Calculations on Ge on Al's site next to Zr on Al's site in α-Al2O3 (R-3c) (charge +1, spin 1/2, about C3 symmetry, nucleus: O with 2 Al at 1.82 to 1.83 Å and 1 Zr at 2.08 Å, 2.34 Å from the atom with the most spin, mean of 3 alike) with DFT-HSE06 (remark: this charge is never the stable one; the sign means little, as η is near 1) yield a quadrupolar coupling constant χ of oxygen-17 of -2.55 MHz and a quadrupolar asymmetry parameter ηQ of 0.91. Calculations on a pair made of substitutional Ca on the Hf site and a missing O atom (CaHf–VO) in monoclinic hafnium dioxide (charge -1, spin 1/2, on the O site with 3 Hf at a mean 2.08 Å, about C1 symmetry, nucleus: O with 4 Hf at 2.08 to 2.25 Å, 4.92 Å from the atom with the most spin) with DFT-HSE06 (remark: the sign means little, as η is near 1) yield a quadrupolar coupling constant χ of oxygen-17 of -0.75 MHz and a quadrupolar asymmetry parameter ηQ of 0.94. With r²SCAN on HSE06 geometries, we obtain for substitutional Co on the Sn site (CoSn) in rutile stannic oxide (charge +1, spin 1, about C2v symmetry, nucleus: O with 1 Co at 1.99 Å and 2 Sn at 2.28 Å, 1.99 Å from the atom with the most spin) (remark: the ground state is unsure) a quadrupolar coupling constant χ of oxygen-17 of -6.03 MHz and a ∫(ρ↑ − ρ↓) dV over the atom's Voronoi cell of 0.629 electrons. With r²SCAN on HSE06 geometries, we obtain for Y on Hf's site next to interstitial H in HfZrO4 (Pc) (polar orthorhombic phase, Hf and Zr in alternate (001) planes, charge +1, spin 1/2, about C1 symmetry, nucleus: O with 2 Zr at 2.06 to 2.36 Å, 1 Hf at 2.16 Å and 1 O at 2.34 Å, 2.34 Å from the atom with the most spin) a quadrupolar coupling constant χ of oxygen-17 of -5.22 MHz and a ∫(ρ↑ − ρ↓) dV over the atom's Voronoi cell of 0.342 electrons. With r²SCAN on HSE06 geometries, we obtain for substitutional W on the Ti site (WTi) in rutile (titania) (charge 0, spin 1, about Cs symmetry, nucleus: O with 1 W at 1.94 Å and 2 Ti at 1.96 to 2.06 Å, 2.06 Å from the atom with the most spin) a quadrupolar coupling constant χ of oxygen-17 of 1.16 MHz and a ∫(ρ↑ − ρ↓) dV over the atom's Voronoi cell of 0.011 electrons. Calculations on Cu on Zn's site next to Ga on Zn's site in wurtzite ZnO (P63mc) (charge +1, spin 1/2, about C1 symmetry, nucleus: O with 1 Cu at 1.91 Å and 3 Zn at 1.98 to 1.99 Å, 1.91 Å from the atom with the most spin) with r²SCAN on HSE06 geometries yield a quadrupolar coupling constant χ of oxygen-17 of -2.29 MHz and a ∫(ρ↑ − ρ↓) dV over the atom's Voronoi cell of 0.123 electrons. With DFT-HSE06, we obtain for Tc on Ti's site in tetragonal SrTiO3 (I4/mcm) (charge +2, spin 1/2, about C1 symmetry, nucleus: O with 1 Tc at 1.88 Å, 1 Ti at 2.10 Å and 2 Sr at 2.75 to 2.76 Å, 1.88 Å from the atom with the most spin) (remark: some of the distortion may be the host's own; the sign means little, as η is near 1) a quadrupolar coupling constant χ of oxygen-17 of -2.83 MHz and a quadrupolar asymmetry parameter ηQ of 0.97. With DFT-HSE06, we obtain for substitutional Ni on the Zr site (NiZr) in monoclinic zirconium oxide (charge +2, spin 1, about C1 symmetry, nucleus: O with 3 Zr at 2.03 to 2.21 Å, 2.79 Å from the atom with the most spin) (remark: a lower, rearranged state exists; the sign means little, as η is near 1) a quadrupolar coupling constant χ of oxygen-17 of -1.13 MHz and a quadrupolar asymmetry parameter ηQ of 0.93. Calculations on a pair made of substitutional Hf on the La site and substitutional Hf on the La site (HfLa–HfLa) in A-lanthanum(III) oxide (charge -1, spin 1/2, about C1 symmetry, nucleus: O with 4 La at 2.31 to 2.57 Å, part of the defect, 5.09 Å from the atom with the most spin) with r²SCAN on HSE06 geometries (remark: this charge is never the stable one; the cell is far too small for this state) yield a quadrupolar coupling constant χ of oxygen-17 of -1.07 MHz and a ∫(ρ↑ − ρ↓) dV over the atom's Voronoi cell of 0.002 electrons. Calculations on a pair made of substitutional Fe on the Ga site and substitutional Ge on the Ga site (FeGa–GeGa) in β-gallia (C2/m, monoclinic) (charge 0, spin 2, on the Ga site with 4 O at a mean 1.84 Å and the Ga site with 6 O at a mean 2.00 Å, about C1 symmetry, nucleus: O with 2 Ga at 1.79 to 1.90 Å and 1 Fe at 2.06 Å, 2.06 Å from the atom with the most spin) with r²SCAN on HSE06 geometries yield a quadrupolar coupling constant χ of oxygen-17 of -4.39 MHz and a ∫(ρ↑ − ρ↓) dV over the atom's Voronoi cell of 0.056 electrons. Calculations on Li on Mg's site next to Sc on Mg's site in MgO (Fm-3m) (charge +1, spin 1/2, about Cs symmetry, nucleus: O with 6 Mg at 2.08 to 2.13 Å, 2.94 Å from the atom with the most spin, mean of 2 alike) with r²SCAN on HSE06 geometries (remark: HSE06, which gave the structure, may spread the hole too far) yield a quadrupolar coupling constant χ of oxygen-17 of -0.69 MHz and a ∫(ρ↑ − ρ↓) dV over the atom's Voronoi cell of 0.033 electrons. Calculations on substitutional Hg on the Ge site (HgGe) in argutite (germanium oxide) (charge +1, spin 1/2, about D2h symmetry, nucleus: O with 3 Ge at 1.86 to 1.89 Å, 4.38 Å from the atom with the most spin, mean of 2 alike) with r²SCAN on HSE06 geometries yield a quadrupolar coupling constant χ of oxygen-17 of 7.96 MHz and a ∫(ρ↑ − ρ↓) dV over the atom's Voronoi cell of 0.041 electrons.